At the r2SCAN level, LaRh2SnP (space group P4/nmm, tetragonal) shows an average net Bader charge per La atom of 1.62 e, an average net Bader charge per Rh atom of -0.65 e, an average net Bader charge per Sn atom of 0.15 e and an average net Bader charge per P atom of -0.46 e. At the r2SCAN level, AgV2S4 (space group C2/m, monoclinic) shows an average net Bader charge per Ag atom of 0.55 e, an average net Bader charge per V atom of 1.55 e and an average net Bader charge per S atom of -0.91 e. According to r²SCAN+rVV10, C20H14ClNO4 (space group P-1, triclinic) has an average net Bader charge per C atom of 0.26 e, an average net Bader charge per H atom of 0.08 e, an average net Bader charge per O atom of -1.19 e, an average net Bader charge per N atom of -1.28 e and an average net Bader charge per Cl atom of -0.25 e. At the r2SCAN level, LiHg2IO6 (space group R-3, rhombohedral) shows an average net Bader charge per Li atom of 0.92 e, an average net Bader charge per Hg atom of 1.15 e, an average net Bader charge per I atom of 3.58 e and an average net Bader charge per O atom of -1.13 e. At the r2SCAN level, TiFeNiZn (space group F-43m, cubic) shows an average net Bader charge per Ti atom of 1.32 e, an average net Bader charge per Fe atom of -0.39 e, an average net Bader charge per Ni atom of -0.78 e and an average net Bader charge per Zn atom of -0.15 e. According to r²SCAN+U, KTlPuCl6 (space group Cc, monoclinic) has an average net Bader charge per K atom of 0.89 e, an average net Bader charge per Tl atom of 0.81 e, an average net Bader charge per Pu atom of 2.28 e and an average net Bader charge per Cl atom of -0.66 e. At the r²SCAN+rVV10 level, CaLaCuTe3 (space group Cmcm, orthorhombic) shows an average net Bader charge per Ca atom of 1.50 e, an average net Bader charge per La atom of 1.70 e, an average net Bader charge per Cu atom of 0.12 e and an average net Bader charge per Te atom of -1.11 e. At the r²SCAN+U level, Li2Co(CO3)(SO4) (space group P21/m, monoclinic) shows an average net Bader charge per Li atom of 0.92 e, an average net Bader charge per Co atom of 1.47 e, an average net Bader charge per C atom of 2.36 e, an average net Bader charge per S atom of 4.11 e and an average net Bader charge per O atom of -1.40 e.